Computed values

- individual Sn atom on a free-standing 1H-MoTe2 monolayer in which O occupies one Te site of the upper Te plane: RPBE on r2SCAN+rVV10 geometries (remark: the same calculation in r2SCAN+rVV10 missed its lab check) maximum binding energy over all sites, relative to the free atom (positive = bound) 0.72 eV, saddle-point energy for passing through, measured from the free-atom limit 1.06 eV, ΔE at the most stable site, relative to an adatom on the defect-free sheet -0.02 eV, transition-state energy for passing through the sheet, relative to an adatom on the pristine sheet 1.75 eV
- MnP-type WP (Pnma), r2SCAN structure, axes b < a < c: HSE06 + Boltzmann transport with a constant mean free path (remark: not checked against measurements) Δρ⊥/ρ0 (orbital, averaged over three axes, Bλ = 100 T·nm) 0.91 %, Δρ⊥/ρ0 (orbital, averaged over three axes, Bλ = 1000 T·nm) 28 %, longitudinal orbital MR ratio [ρ(B) − ρ(0)]/ρ(0) at Bℓ = 100 T nm, three-axis mean 0.47 %, longitudinal orbital MR ratio [ρ(B) − ρ(0)]/ρ(0) at Bℓ = 1000 T nm, three-axis mean 9.5 %
- the gas-phase dissociation MoOBr4⁺ (rearranged) → MoBr4 + O⁺: ωB97M-V//ωB97X-D3(BJ) (remark: not checked against measurements) energy change on dissociation at 0 K 8.83 eV
- amorphous InGaZnO4 (cooled at 3 K/ps), Ga atom (bonded to 4 O at 1.79 to 1.92 Å), defect-free, quenched sample 5: HSE06 on r2SCAN geometries (remark: such values missed their lab check; a learned potential made the glass; the sign means little, as η is near 1) ⁷¹Ga QCC (C_Q) -26.7 MHz
- O-site N dopant in amorphous InGaZnO (In/Ga/Zn = 1/3/2), O site with Ga–O = 1.87 Å and In–O = 2.07, 2.07 Å before defect formation: DD-PBE0 (remark: a learned potential made the glass; not checked against measurements, and a related check on crystals missed; a single hole may be bound too weakly; one site in one model) effective two-electron correlation energy (U_eff) 1.49 eV
- polar orthorhombic (Pca21) Hf0.5Zr0.5O2 with Gd on 6.25% of the cation sites and Ta on 6.25% of the cation sites, stress-free, one quasi-random Hf14Zr14Gd2Ta2O64 cell, uniform polarization reversal with oxygen crossing the cation planes, through Pbcm: DFT-PBEsol (remark: the same calculation in r2SCAN+rVV10 missed its lab check; real films switch at far lower fields) forward-switching intrinsic Ec, from the steepest gradient of the energy–polarization path 16.7 MV/cm, Ec,int from the path's maximum slope, backward direction 16.6 MV/cm
- densified vitreous SiO2, one triplet O2 molecule, deepest energy well in a single cell, centered 2.96 Å from the closest atom of the undisturbed matrix, with a closest O–O contact of 2.88 Å: PBE0-D3(BJ) on r2SCAN+rVV10 geometries (remark: not checked against measurements; the glass is a bond-switching model; the search can miss sites where the gas takes an electron or reacts) incorporation energy E_inc (free-gas reference, negative means bound) -0.16 eV
- aqueous cleavage of the Ga-O bond of Ga(OH)2(H2O)-OSn(OH)3 (a cluster model of an oxide of In, Ga, Zn or Sn, such as IGZO or ITO) by F⁻, 1 M etchant, 3 more waters treated explicitly, bond from the metal to the incoming group forms first: PBE0-D3(BJ)/SMD//B3LYP-D4 (remark: this method missed its lab check; the change with temperature is unreliable; the metal has fewer neighbors than in many solids, so may react far more easily than its film; the metal may hold too few waters; ωB97M-V's barriers on metals are below measured ones; forms with a further bridge, which can be much lower, were left out) log10 k (Eyring, per bond, k in s⁻¹, 80 °C, 1 M etchant) 9.6
- K–Tl pair (neutral atoms, isolated), lowest electronic state found, relative to the separated-atom limit: scalar-relativistic MP2 (remark: not checked against measurements; lacks spin-orbit coupling, which matters here) interaction energy at a separation of 1.6 Å 19.83 eV, interaction energy at a separation of 1.8 Å 10.16 eV, interaction energy at a separation of 2 Å 5.197 eV, interaction energy at a separation of 2.2 Å 2.587 eV, interaction energy at a separation of 2.4 Å 1.221 eV, interaction energy at a separation of 2.6 Å 0.535 eV
- gaseous Mo(NH3)⁻, sextet, anion of: amminemolybdenum: B2GP-PLYP-D3(BJ)//ωB97X-D3(BJ) (remark: the quartet is spin-contaminated, so the true gap may differ much; spin-contaminated; the ion is at best metastable) electronic energy gap (quartet minus sextet) 0.50 eV
- reaction Ta((CH3)3CN)(N(CH3)2)3* + H* → Ta((CH3)3CN)(N(CH3)2)2* + HN(CH3)2* on Al-terminated Al3Ta(110): harmonic transition-state theory on rev-vdW-DF2 (remark: this method missed its lab check on barriers) log10 of the forward rate constant in s⁻¹ at 200 °C, per site at unit coverages 3.0, log10 of the forward rate constant in s⁻¹ at 300 °C, per site at unit coverages 5.0, log10 of the forward rate constant in s⁻¹ at 400 °C, per site at unit coverages 6.5, log₁₀(k_−1/s⁻¹), reverse step, per site with θ = 1 for each reacting adsorbate, T = 300 °C -1.4
- 3-hexyne adsorbed on Ru(0001), with a quarter layer of O in hcp hollows (2×2), coverage 0.99 per nm², intact: vdW-DF2 shortest adsorbate–surface C–Ru distance 2.12 Å
- Mn segregant at the coincidence interface between Cu(111) and β-Si3N4(0001), area per solute 0.50 nm², supercell with 9:1 surface cells, rotation angle 0°, in-plane strains in Si3N4 of -0.3% and -0.3%: DFT-PBEsol (remark: not checked against measurements; an idealized interface, with no sites tried inside the Si3N4) solute binding energy at the most stable site relative to a substitutional site in bulk Cu, negative if bound -0.43 eV
- decomposition CCN* → C2* + N* over Ni-terminated δ-Ni2Si(100), indexed with b < a < c: harmonic transition-state theory on rev-vdW-DF2 (remark: this method missed its lab check on barriers) decadic logarithm of the forward rate coefficient in s⁻¹ at 200 °C -5.8, decadic logarithm of the forward rate coefficient in s⁻¹ at 300 °C -2.6, decadic logarithm of the forward rate coefficient in s⁻¹ at 400 °C -0.4, log₁₀(k_−1/s⁻¹), reverse step, per site with θ = 1 for each reacting adsorbate, T = 300 °C -1.5
- bare TiN (100) substrate, surface Ti atom (bonded to 5 N, and to 2 C of the adsorbate; 0.1 Å below the adsorbate-free surface's top heavy atom) beside intact adsorbed C2H4, adsorbate coverage of 0.86 per nm²: RPBE ΔSCF on r2SCAN+rVV10 geometries (remark: its lab check passed, but had no case like this) Ti 2p3/2 BE shift from the substrate signal 0.05 eV
- AlMe3 adsorbed on Si(100)-(2×1), with one H on each dimer atom, coverage 0.85 per nm², intact: RPA@PBEsol//r2SCAN+rVV10 (remark: not checked against measurements; counts from the monomer, though the vapour can be largely dimers) adsorbate binding energy Eb (more negative = stronger binding) -0.38 eV